crystal & case & method & remark & C_Q(¹⁷O) [MHz] & electric-field-gradient (EFG) asymmetry η \\
\hline
amorphous InGaZnO4 & O atom (bonded to 3 In; 3.77 Å from the defect) at interstitial H (charge +1; as a hydroxyl; nearest metals In at 2.4 Å, Zn at 2.5 Å, Zn at 2.6 Å, In at 2.6 Å and Ga at 2.7 Å) & r²SCAN & such values missed their lab check; a learned potential made the glass; the sign means little, as η is near 1 & 4.53 & 0.95 \\